DFT results

crystal, case, theory, remark, "surface formation energy (mean of both faces, relative to the crystal and free NH3 and H2O at 0 K) [J/m²]", "relative energy (references: monoclinic P21/c bulk, free NH3 and free H2O, 0 K) [meV per cation]", E − E_min (E_min: lowest energy found for this film) [meV per cation]
isolated slab with 8 metal-atom layers built from bulk P42/nmc Hf0.5Zr0.5O2 in the (112) orientation, "indexed using lattice parameters 3.6, 3.6 and 5.2 Å, Hf planes alternating with Zr planes, 3 O-to-NH exchange(s) per 37 Å² on each of the two surfaces", r²SCAN+rVV10, not checked against measurements; it may have no barrier to the lower form; only metastable, 3.09, 979.5, 10